GaO<sub>3</sub>Sc (No. 12) by Slack's formula on r2SCAN's elastic constants → lattice thermal conductivity at 300 K by Slack's formula 9.06 W/(m K)
ordered Ga<sub>0.5</sub>Al<sub>0.5</sub>N (No. 156) by Slack's formula on r2SCAN's elastic constants → lattice thermal conductivity at 300 K by Slack's formula 56.0 W/(m K)
2H-copper aluminum oxide (No. 194) by Slack's formula on r2SCAN's elastic constants → lattice thermal conductivity at 300 K by Slack's formula 13.4 W/(m K); vs observed: CuAlO2 (delafossite, R-3m): thermal conductivity 3.5 W/(m K) (298 K)
ScP5O14 (Pnma) by Slack's formula on r2SCAN's elastic constants → lattice thermal conductivity at 300 K by Slack's formula 1.1 W/(m K)
As<sub>4</sub>CaSn<sub>2</sub>Zn (No. 82) by Slack's formula on r2SCAN+rVV10's elastic constants → lattice thermal conductivity at 300 K by Slack's formula 0.704 W/(m K)
FHfN (No. 14) by Slack's formula on r2SCAN's elastic constants → lattice thermal conductivity at 300 K by Slack's formula 3.64 W/(m K)
Ca<sub>6</sub>O<sub>8</sub>Ti (No. 225) by Slack's formula on r2SCAN's elastic constants → lattice thermal conductivity at 300 K by Slack's formula 18.15 W/(m K)
ordered Mg<sub>0.5</sub>Hg<sub>0.5</sub>Te (No. 115) by Slack's formula on r2SCAN+rVV10's elastic constants → lattice thermal conductivity at 300 K by Slack's formula 1.14 W/(m K)